| Crystal | Symmetry | Case | experiment | Functional | Remark | Result |
|---|---|---|---|---|---|---|
| indium(III) antimonide(110) surface | - | 9.4-Å-thick slab | ionisation energy 4.77 eV (single crystal, (110) face, 300 K, p-type, 5e14 cm-3, photoelectric emission) | HSEsol | - | IP 5.02 eV |
| Mg$_3$S$_2$Te | P3m1 | aluminum on the magnesium site (Al$_{\mathrm{Mg}}$) (next to 1 S and 3 Te), 1 out of 12 | - | PBE | doubtful | total magnetic moment per cell 0.214 μB; maximum local spin moment 0.011 μB |
| NaSrAs | P-62m | (10-10) surface, 6.7 Å film | - | MACE-MPA-0 (machine-learned potential) | - | surface energy σ 0.66 J/m^2 |
| In$_5$Ga$_2$P$_7$ | Cm | neutral indium vacancy defect (v$_{\mathrm{In}}$) (site 3 of 3), 28 atoms per supercell, pure elements as reference | - | PBE+D3(BJ) | doubtful: it includes the strain energy of another functional's geometry | energy of formation 3.52 eV |